Pca2_1 Hf₀.₅Zr₀.₅O₂ (001) slab in vacuum (6 cation layers), alternating hafnium and zirconium planes, polar c axis, oxygen replaced with chlorine in a 1:2 ratio, 1 O replaced for every 26 Å² of each face, faces designated by the polarization as cut; PBEsol on r2SCAN+rVV10 geometries (remark: not checked against measurements); energy of the uncleaved crystal above the bulk monoclinic phase (space group P21/c) 55.8 meV per cation
HfCl₄ adsorbed on Mo(110)-(2×1)-O with 0.5 ML O in threefold hollows, non-dissociative adsorption, θ = 0.89 nm⁻²; RPA@PBEsol//r2SCAN+rVV10 (remark: not checked against measurements; at best metastable, as a reacted form is lower in r2SCAN+rVV10); adsorption energy (negative if bound) -2.30 eV
hydroxylated monoclinic HfO2(-111), with 2.3 terminal OH and 2.3 bridging OH per nm², surface Hf atom (bonded to 6 O and H, and to C of the adsorbate; 1.8 Å below the adsorbate-free surface's top heavy atom) beside intact adsorbed AlMe2(OiPr), coverage 0.76 per nm²; r2SCAN on r2SCAN+rVV10 geometries; Q_Bader of Hf (ground state) 2.64 e; Q_Bader of Hf (final state, incl. core-hole charge) 2.76 e
Sb-doped puckered SnSe monolayer, Sb on the Sn sublattice, free-standing; rev-vdW-DF2 (remark: not checked against measurements); formation energy in the 0 charge state from solid Sb and α-Sn 1.32 eV
(30-32) twin grain boundary in WC-structured MoP; r2SCAN + Landauer transport (remark: this method missed its lab check on pure metals' clean boundaries); specific resistance for spin-up electrons 5.30 fΩ m²; spin-down areal resistance 5.46 fΩ m²
Cu (fcc) Σ=3 asymmetric tilt boundary, GB planes (33-1)/(1 1 13), rotation axis [1-10]; RPBE (remark: not checked against measurements); work of separation into two free surfaces 2.18 J/m²
substitutional F on one Al site 2.8 Å below the Al-terminated RuAl(100) surface; BEEF-vdW on rescaled rev-vdW-DF2 geometries (remark: the same calculation in rev-vdW-DF2 missed its lab check on pure metals); E_sub (F from HF(g) − ½H₂(g), Al to Al(s)) 5.58 eV; segregation energy ΔE_seg referenced to a like site 5.8 Å beneath the surface (negative values favour this site) -0.22 eV
TiN (Fm-3m), (113) surface, unreconstructed, vicinal to N-ended (111), second lowest-energy edge termination in PBEsol at midway chemical potentials, whose least coordinated atom is Ti with 3 neighbours, with 1.3 fewer N atoms per period than the crystal and its terraces would have; r2SCAN+rVV10 on rescaled PBEsol geometries (remark: not checked against measurements; run without spin, though a magnetic state lies lower); surface energy γ (chemical potentials midway between the pure elements' limits) 3.31 J/m²
zinc(II) oxide (ZnO), N atom occupying an O lattice site, in the q = -1 charge state; DFT-PBEsol; shortest N–Zn distance around N (×4) 1.90 angstrom; N–Zn bond-stretching force constant (4 nearest Zn neighbours) 10.3 eV/Å²
O vacancy with added F near the amorphous SiO₂/amorphous InGaZnO₄ interface, 2.2 Å into the a-InGaZnO₄ from interface 1; DFT-HSE06 (remark: one site in one model); M_tot (spin) for charge state +1 0.00 Bohr magnetons; shortest bond length of the F atom, to Ga, charge state +1 1.873 angstrom; IAO partial charge on F (charge state +1) -0.57 e
adsorbed CH on β-phase Mo₂N(001) with a mixed Mo–N termination; rev-vdW-DF2; adsorbate net charge from Bader charge analysis -1.00 e; ΔΦ (after minus before adsorption) at one adsorbate per 1.08 nm² -0.05 eV; upper end of the adsorbate's harmonic vibrational spectrum 2814 cm-1
SiF₂I_ad → SiFI_ad + F_ad on TiSi₂(021) (C49 phase, Si termination, axes b > c > a); rev-vdW-DF2; F-Si separation at the saddle point for the dissociating bond 2.09 angstrom; magnitude of the imaginary vibrational wavenumber at the saddle point, slab kept rigid 182 cm-1; net atomic Bader charges summed over the adsorbate in the transition state -0.82 e; ZPVE correction to the forward barrier height -0.05 eV